First-principles data

Zn₂BeSe₃ [Imm2, orthorhombic] was studied in GLLB-SC, where its calculated band gap equals 3.25 eV.

Within mBEEF, LiNiYSi₂ [I-4m2, tetragonal] is found to have a density of states within about 0.2 eV of the Fermi level of 0.392 states/eV per atom.

PbSn [R-3m] (-3% uniaxial strain along [1-100], other dimensions held) was studied in r2SCAN+SOC, where its calculated band gap equals 0.00 eV.

Within r²SCAN, Rb2ZrCl2Br4 [C2/m] (+2% uniaxial strain along [010], other dimensions held) (remark: without LO-TO splitting) is found to have a highest zone-center phonon frequency of 305 cm⁻¹.

YHfNO2 [I212121] was studied in PBEsol, where its mean electron effective mass equals 0.54 electron masses.

Within GFN1-xTB (tight binding), ordered Si₀.₅Sn₀.₅ [P-6m2, hexagonal] (at a pressure of 1.5 GPa) is found to have a volume of 26.7 Å³ per atom.

Within WC, Ti3HfC3N [Amm2] is found to have a calculated band gap of 0.00 eV.

CdB₂TiO₆ [R-3, rhombohedral] was studied in evGW0@r2SCAN, where its calculated band gap equals 5.45 eV.